Calculated properties

At the LDA level, Zr2B (space group No. 166) shows a calculated E_gap of 0.00 eV.